Simulation summary

zinc- and niobium-codoped wurtzite GaN, with 16.7% and 8.33% of cation sites occupied, respectively, stress-free, one quasi-random Ga36Zn8Nb4N48 cell by r2SCAN+rVV10 → Bader charge of Ga (average) 1.66 e, Bader charge of Zn (average) 1.12 e, Bader charge of Nb (average) 2.36 e, Bader charge of N (average) -1.63 e